DFT results

tetragonal Cu$_4$WO$_4$ (No. 139) was studied in DFT-r2SCAN (remark: doubtful), where its reciprocal of the direction-averaged inverse hole effective mass equals 0.210 m_0. cubic Sr$_2$HfPbO$_6$ (No. 225) (under 1.5 GPa) was studied in optB88-vdW, where its reciprocal of the direction-averaged inverse hole effective mass equals 1.285 m_0. theta-alumina (+1.5% [010]/[100] shear strain) was studied in AM05, where its reciprocal of the direction-averaged inverse hole effective mass equals 3.760 m_0, its strain energy per atom equals 0.767 meV/atom and its shearing stress (τ) equals 1.721 GPa. tetragonal CaPbHf$_2$O$_6$ (No. 123) was studied in DFT-PBEsol (remark: doubtful), where its reciprocal of the direction-averaged inverse hole effective mass equals 1.930 m_0. Within GLLB-SC, SnCl4 (P2/c) (remark: doubtful) is found to have a reciprocal of the direction-averaged inverse hole effective mass of 2.472 m_0. A two-dimensional structure of InAlO$_3$ was studied in LAK, where its reciprocal of the direction-averaged inverse hole effective mass equals 4.930 m_0. Within optB88-vdW, Mg3SnZr2O9 (Cmmm) (at 12 GPa) (remark: doubtful) is found to have a reciprocal of the direction-averaged inverse hole effective mass of 1.474 m_0. orthorhombic Pb$_2$TiZrO$_6$ (No. 25) was studied in optB88-vdW (remark: doubtful), where its reciprocal of the direction-averaged inverse hole effective mass equals 0.545 m_0. rhombohedral SrAl$_2$B$_2$O$_7$ (No. 155) was studied in DFT-PBEsol (remark: doubtful), where its reciprocal of the direction-averaged inverse hole effective mass equals 4.689 m_0. YAl3O6 (C2/m) (-1.2% biaxial strain in the (001) plane) was studied in vdW-DF-cx (remark: doubtful), where its reciprocal of the direction-averaged inverse hole effective mass equals 1.626 m_0. tetragonal Li$_2$ZnSnSe$_4$ (No. 82) ((001) in-plane biaxial strain of +2%, no out-of-plane cell relaxation) was studied in GLLB-SC, where its reciprocal of the direction-averaged inverse hole effective mass equals 0.527 m_0. Within mBJ, SbPbBiO6 (P312) is found to have a reciprocal of the direction-averaged inverse hole effective mass of 0.758 m_0. A sheet of Pb2SSe was studied in DFT (LDA) (remark: doubtful), where its reciprocal of the direction-averaged inverse hole effective mass equals 0.122 m_0. orthorhombic Ba$_2$ZnS$_3$ (No. 62) (under biaxial strain of -0.5% in the (001) plane) was studied in DFT-PBE, where its reciprocal of the direction-averaged inverse hole effective mass equals 0.722 m_0, its strain energy per atom equals 0.388 meV/atom and its average of the two in-plane principal stresses (tension taken as positive) equals -0.390 GPa. cubic HfPtSi (No. 216) was studied in DFT-PBE, where its reciprocal of the direction-averaged inverse hole effective mass equals 0.419 m_0, its isotropic shear modulus μ (Hill approximation) equals 64.70 GPa, its polycrystalline Young's modulus (Hill) equals 171.2 GPa, its elastic constant C$_{11}$ equals 224.1 GPa and its elastic constant C$_{12}$ equals 129.9 GPa. Ba2Bi2O5 (P21/c) (+2.4% biaxial strain in the (001) plane, other dimensions held) was studied in DFT-PBE (remark: doubtful), where its reciprocal of the direction-averaged inverse hole effective mass equals 1.312 m_0. Within DFT-PBEsol, rhombohedral CuBiSeTe (No. 160) (remark: doubtful: the gap is so narrow that the bands may be inverted) is found to have a reciprocal of the direction-averaged inverse hole effective mass of 0.257 m_0. Cs2AgYCl6 (Fm-3m) was studied in DFT-PBEsol, where its reciprocal of the direction-averaged inverse hole effective mass equals 0.921 m_0. Within DFT-PBE, monoclinic Sc$_3$Ga$_2$AlN$_6$ (No. 8) ((100) in-plane biaxial strain of +1.6%, no out-of-plane cell relaxation) is found to have a reciprocal of the direction-averaged inverse hole effective mass of 0.817 m_0, a strain energy per atom of 7.470 meV/atom and an average of the two in-plane principal stresses (tension taken as positive) of 5.665 GPa. tetragonal Pb$_2$HfTiO$_6$ (No. 99) was studied in DFT-PBEsol, where its reciprocal of the direction-averaged inverse hole effective mass equals 0.511 m_0, its isotropic shear modulus μ (Hill approximation) equals 51.57 GPa, its polycrystalline Young's modulus (Hill) equals 136.7 GPa, its elastic constant C$_{11}$ equals 266.7 GPa and its elastic constant C$_{12}$ equals 92.08 GPa. KLaTi2O6 (I-42m) was studied in DFT-r2SCAN (remark: doubtful), where its reciprocal of the direction-averaged inverse hole effective mass equals 1.270 m_0. monoclinic HfGeSiO$_6$ (No. 3) was studied in DFT-PBEsol (remark: doubtful), where its reciprocal of the direction-averaged inverse hole effective mass equals 2.471 m_0. Within DFT-PBE, SiO2 (P6222) (+1% uniaxial strain along [1-100]) (remark: doubtful) is found to have a reciprocal of the direction-averaged inverse hole effective mass of 3.098 m_0. Within rev-vdW-DF2, orthorhombic HfGeTi$_2$O$_8$ (No. 25) ((001) in-plane biaxial strain of -3%, no out-of-plane cell relaxation) is found to have a reciprocal of the direction-averaged inverse hole effective mass of 2.061 m_0. orthorhombic La$_3$Si$_2$N$_3$O$_4$ (No. 71) (under biaxial strain of +2.25% in the (001) plane) was studied in revTPSS, where its reciprocal of the direction-averaged inverse hole effective mass equals 2.043 m_0. Within GLLB-SC, a two-dimensional (2D) nanosheet of Ga3SSeTe (strained +0.75% along both in-plane axes) is found to have a reciprocal of the direction-averaged inverse hole effective mass of 2.676 m_0. Within DFT-PBEsol, trigonal Nb$_2$SnO$_6$ (No. 164) (under 4 GPa) is found to have a reciprocal of the direction-averaged inverse hole effective mass of 1.459 m_0. LaYAl2O6 (P-3m1) was studied in DFT-PBEsol, where its reciprocal of the direction-averaged inverse hole effective mass equals 1.710 m_0, its isotropic shear modulus μ (Hill approximation) equals 63.57 GPa, its polycrystalline Young's modulus (Hill) equals 169.4 GPa, its elastic constant C$_{11}$ equals 209.1 GPa and its elastic constant C$_{12}$ equals 130.4 GPa. rhombohedral LiAgTaNbO$_6$ (No. 146) was studied in DFT-PBE (remark: doubtful), where its reciprocal of the direction-averaged inverse hole effective mass equals 2.036 m_0. Within RPBE, monoclinic Li$_2$GaAlO$_4$ (No. 12) (remark: doubtful) is found to have a reciprocal of the direction-averaged inverse hole effective mass of 1.232 m_0. A two-dimensional structure of indium monosulfide (in-plane uniaxial ε = -0.75%, ⊥ shortest lattice translation) was studied in TPSS (remark: doubtful), where its reciprocal of the direction-averaged inverse hole effective mass equals 3.910 m_0. RbAu3Se2 (P-3m1) (+3.6% biaxial strain in the (0001) plane, other dimensions held) was studied in LDA+SOC, where its reciprocal of the direction-averaged inverse hole effective mass equals 0.478 m_0.